Computed values

With DFT (r2SCAN), we obtain for Fr2AsCl5 [I4mm] (+1.5% biaxial strain in the (001) plane) a lowest optical phonon at the zone centre (negative if imaginary) of 28.45 cm⁻¹, a mean electronic relative permittivity of 2.745, a long-wavelength refractive index (mean over directions) of 1.657 and a birefringence (extraordinary less ordinary index) of -0.123.
Calculations on YVO4 [Cmcm] with DFT (r2SCAN) yield a formation energy of -3.20 eV/atom.
Calculations on Rb2MnGeS4 [I-42m] with PBEsol+DMFT yield a largest lasting moment of a d shell in the paramagnet of 4.804 μB and a largest instantaneous moment of a d shell of 4.824 μB.
Calculations on Si3Te4 [R-3m] with rVV10 yield a formation energy of 0.14 eV/atom.